Calculated properties

With GGA-PBEsol, we obtain for the Σ9 (110) twist grain boundary in fcc Ir (remark: the same calculation in r2SCAN missed its lab check) a grain boundary energy of 2.203 J m-2.

With r²SCAN, we obtain for the Σ41 (540)[001] symmetric tilt grain boundary in fcc Cu (remark: this method missed its lab check; a lower structure may exist; may depend on the cell's size) a grain boundary energy of 0.585 J m-2 and a V_xs/A of 0.14 Å.

With RPBE, we obtain for the Σ87 (11 -7 2)[11-2] symmetric tilt grain boundary in bcc Ta (remark: the same calculation in r2SCAN missed its lab check; may depend on the cell's size) a grain boundary energy of 1.417 J m-2.

With RPBE, we obtain for the Σ57 (445)[1-10] symmetric tilt grain boundary in fcc Rh (remark: the same calculation in r2SCAN missed its lab check) a grain boundary energy of 1.006 J m-2.

Calculations on the (312) twin boundary in MoSi2 with the C11b structure with GGA-PBEsol (remark: not checked against measurements) yield a grain boundary energy of 2.210 J m-2.

With HSE, we obtain for the Σ13 (320)[001] symmetric tilt grain boundary in rutile SnO2 (remark: not checked against measurements; may depend on the cell's size) a grain boundary energy of 1.783 J m-2.

With GGA-PBEsol, we obtain for the Σ21 (111) twist grain boundary in rock-salt MgO (remark: not checked against measurements) a grain boundary energy of 1.351 J m-2.

With r²SCAN, we obtain for the bcc W Σ3[1-10](55-1)/(117) ATGB (remark: this method missed its lab check) a grain boundary energy of 2.033 J m-2 and a V_xs/A of 0.23 Å.

With RPBE, we obtain for the asymmetric 8.2° tilt grain boundary about [0001], (1 -2 1 0)/(3 -8 5 0) in hcp Ru (remark: not checked against measurements; a lower structure may exist) a grain boundary energy of 1.33 J m-2.

With HSE, we obtain for the Σ3 (22-1)/(001)[1-10] asymmetric tilt grain boundary in diamond-cubic Si (remark: not checked against measurements) a grain boundary energy of 0.637 J m-2.

With RPBE, we obtain for the Σ89 (850)[001] symmetric tilt grain boundary in fcc Al (remark: the same calculation in r2SCAN missed its lab check) a grain boundary energy of 0.478 J m-2.

With r²SCAN, we obtain for the (22-43)[1-100] symmetric tilt grain boundary in hcp Hf (remark: this method missed its lab check) a grain boundary energy of 0.876 J m-2 and a boundary excess volume V_xs per unit area of 0.16 Å.

Calculations on the asymmetric 35.4° grain boundary (1 -4 1)/(-11 -4 5) (Σ27) in CsCl-type RuAl with RPBE (remark: not checked against measurements) yield a grain boundary energy of 1.59 J m-2.

With r²SCAN, we obtain for the bcc Mo Σ3[1-10](552)/(112) ATGB (remark: this method missed its lab check) a grain boundary energy of 1.959 J m-2 and a V_xs/A of 0.25 Å.

Calculations on the Σ3 (112)[1-10] symmetric tilt grain boundary in rock-salt TiN with RPBE (remark: not checked against measurements) yield a grain boundary energy of 2.096 J m-2.

With r²SCAN, we obtain for the Σ35 (513)[11-2] symmetric tilt grain boundary in fcc Ag (remark: this method missed its lab check) a grain boundary energy of 0.457 J m-2 and a V_xs/A of 0.29 Å.

With GGA-PBEsol, we obtain for the asymmetric 96° grain boundary (1 1 -3)/(-1 2 0) in C54 TiSi2 (with a the shortest axis and c the longest) (remark: not checked against measurements; a lower structure may exist) a grain boundary energy of 1.59 J m-2.

With r²SCAN, we obtain for the Σ5 (210)[001] symmetric tilt grain boundary in diamond-cubic C (remark: not checked against measurements) a grain boundary energy of 2.876 J m-2 and a boundary excess volume V_xs per unit area of 0.06 Å.